| compound | symmetry | case | method | remark | result |
|---|---|---|---|---|---|
| zinc-blende gallium monoarsenide | F-43m | defect pair of gallium-site beryllium and gallium-site tin (BeGa–SnGa), charge 0, Cs symmetry, local vibrational mode: the highest of 3 | r2SCAN | - | fractional contribution of the defect's beryllium atom to the kinetic energy of the mode 0.93; normalized kinetic energy distribution (KED) weight in the mode for a neighboring As atom 2.29 Å away from the defect's Be 0.03; displacement angle θ relative to ⟨100⟩ (defect Be) 21 degrees |
| bare W(110) | - | Cl atom (in AlCl2; bonded to Al) of the adsorbed product of the step AlCl3 → AlCl2* + Cl*, coverage 0.88 per nm² | r2SCAN ΔSCF on r2SCAN+rVV10 geometries | its lab check passed, but had no case like this; the product may have lower forms | Cl 2p3/2 BE (vs. EF, one-point calibration to experiment) 198.40 eV |
| N on C's site near the interface of nitrided SiO2 on the polar faces of 4H-SiC | - | 1.4 Å deep on the 4H-SiC side of interface 1, nitrided SiO2/Si-face 4H-SiC(0001) | HSE06 | one site in one model; this method missed its lab check | thermodynamic transition level ε(+1/-1) relative to the 4H-SiC valence band maximum 3.13 eV |
| MgZnO2 (Pmc21) with W on 12.5% of the Mg sites (2.6×10²¹ cm⁻³) | - | ordered alloy, periodic array of neutral dopants, at the undoped r2SCAN lattice, no spin-orbit coupling | HSE06 on r2SCAN geometries | not checked against measurements; the host is distorted throughout the cell | total magnetization per dopant atom 2 Bohr magnetons; local magnetic moment of W 1.38 Bohr magnetons; magnetic moment on the nearest neighbors of W 0.20 Bohr magnetons |
| a-In–Ga–Zn–O with cation ratio In:Ga:Zn = 2:3:1 | - | In atom (neighbours O at 2.08, 2.08, 2.12, 2.16 and 2.23 Å; nearest metal Ga at 3.08 Å; 2.07 Å from the defect) at an O vacancy (charge +2; the missing O was bonded to 2 In and 1 Ga; nearest metals In at 2.1 Å, In at 2.4 Å, Ga at 2.8 Å, Ga at 3.1 Å and Zn at 3.3 Å) | r2SCAN | not checked against measurements; a learned potential made the glass; includes a lasting rearrangement of the glass; without the cell's charged background, about 0.2 eV higher per unit of positive charge; with the core hole its sign may differ | initial-state In 1s core-level binding energy shift relative to the In average in the defect-free film 0.16 eV; change in the atom's initial-state In 1s binding energy on introducing the defect 0.53 eV |
| a regular Si-Si bond with added H near the interface of SiO2 on Si0.75Ge0.25(001) strained to Si | - | 1.6 Å into the Si0.75Ge0.25 from interface 1 | r2SCAN | one site in one model; shallow levels aren't counted; its depth differs with its charge | charge state with minimum formation energy at the Si0.75Ge0.25 VBM 1 e; charge state with the lowest formation energy for EF at the CBM of Si0.75Ge0.25 -1 e |
| splitting of surface-bound AlH(CH3)2 into surface-bound Al(CH3)2 and H on the Al/Co-terminated (110) face of CoAl already carrying 14.3 adsorbed aluminum atoms per square nanometer | - | in-plane cell area 0.91 nm² | RPBE//rev-vdW-DF2 | this method puts whole depositions too far uphill; it may split as it lands; an adsorbed state may be short-lived | reaction energy with each species adsorbed separately 0.09 eV |
| CuAu-I ordered InGaAs2 | P-4m2 | vanadium (V, which isn't a vacancy) on Ga's site, an ordered alloy, in its lowest form at each charge | HSE06 | not checked against measurements | V_rel (q = 0) 1.3 Å^3; formation energy sensitivity to equibiaxial tensile strain in the (001) plane for the defect with charge 0, ∂E_form/∂ε -20 meV/%; formation-energy slope versus tensile strain under uniaxial stress along [100] of the tetragonal cell, q = 0 -10 meV/% |
| Si3Ge (P-4m2) with Ga on 1.56% of the Ge sites (1.9×10²⁰ cm⁻³) | - | ordered alloy, periodic array of neutral dopants, at the undoped r2SCAN lattice, no spin-orbit coupling | TASK on r2SCAN geometries | not checked against measurements | energy of the conduction valley at 0.33 along Γ→Z above the CBM, undoped host 0.254 eV; doping-induced change in the energy of the conduction valley at 0.33 of the way along Γ→Z relative to the CBM -0.003 eV |
| O interstitial near the amorphous Al2O3/bixbyite In2O3(001) interface | - | 2.7 Å into the amorphous Al2O3 from interface 2, bonded to 1 Al + 1 In + 1 O at charge +2, bonded to 3 Al at charge -2 | HISS | one site in one model; not converged with the cell's size; its depth differs with its charge; the same calculation in HSE06 missed its lab check | +2/0 thermodynamic transition level with respect to the VBM of bixbyite In2O3 1.73 eV |
| amorphous indium gallium oxide (In:Ga = 1:5 in atomic ratio) with interstitial oxygen | - | at a site where it relaxes in charge state 0 to a peroxide ion, with O–Ga bonds of 2.00 and 2.09 Å on one O and 1.87 and 1.99 Å on the other | HISS | a learned potential made the glass; not checked against measurements, and a related check on crystals missed; a single hole may be bound too weakly; one site in one model; includes a lasting rearrangement of the glass | correlation energy U -1.45 eV |
| SiCl4* scission to SiCl3* + Cl* on Si-terminated PtSi (011) (axis convention b < a < c) precovered by 10.1 Pt nm⁻² | - | in-plane cell area 1.58 nm² | rev-vdW-DF2 | this method missed its lab check on clean surfaces' barriers; the surface itself rearranges; an adsorbed state may be short-lived | Ea,rev (from separately adsorbed products) 2.06 eV |
| bare anatase TiO2(101) slab | - | ordered monolayer of the thiol C6HF5S (R-SH → RS* + H*, R = pentafluorophenyl, H* on a surface anion), coverage 3.45 molecules nm⁻², 2 per surface cell | rev-vdW-DF2 | - | average number of bonds anchoring the adsorbate to the surface 1.5 per molecule; bond length between the molecule's anchoring F atom and the substrate Ti 2.36 angstrom; bond length ⟨r(S_mol–Ti_surf)⟩ 2.47 angstrom |
| (2×1)-reconstructed Si0.5Ge0.5(100) surface with each dimer atom terminated by one hydrogen atom | - | etch step (*Ge)2(*SiH)Ge• + NF3(g) → (*Ge)2(*SiH)GeF + NF2(g) (the dangling bond taking F from NF3), simulation cell of 1.22 nm² | r2SCAN+rVV10 | one random arrangement of the alloy | ZPE(TS) − ZPE(adsorbed reactant) -0.05 eV; change in zero-point energy from the separated reactants to the transition state -0.04 eV; zero-point energy correction to the adsorption energy prior to reaction 0.02 eV; ZPE correction to the reaction energy (separated reactants → separated products) -0.05 eV |
| bixbyite indium sesquioxide | - | defect pair of indium-site zinc and indium-site zinc (ZnIn–ZnIn), charge -1, spin 1/2, on the In site with 6 O at a mean 2.18 Å and the In site with 6 O at a mean 2.19 Å, about C1 symmetry, nucleus: In with 6 O at 2.14 to 2.25 Å, 2.25 Å from the atom with the most spin | DD-PBE0 on HSE06 geometries | this charge is never the stable one | indium-115 quadrupole coupling constant eQV_zz/h -60.3 MHz; Voronoi spin population of the atom -0.009 electrons |
| diamond cubic Si | Fd-3m | Al on Si's site next to Al on Si's site, net spin 0 μB at charge 0 and 1 μB at charge -1 | HSE06 | such values missed their lab check | ΔE_rel at q = 0, initial geometry q = -1 0.21 eV; Huang–Rhys factor S for relaxation in charge state 0 from the geometry of charge state -1 8.6; effective mode energy in charge state 0, one-dimensional 0/-1 configuration coordinate 24 meV; ΔE_rel at q = -1, initial geometry q = 0 0.31 eV; Huang–Rhys factor S for relaxation in charge state -1 from the geometry of charge state 0 8.8; effective mode energy in charge state -1, one-dimensional 0/-1 configuration coordinate 36 meV |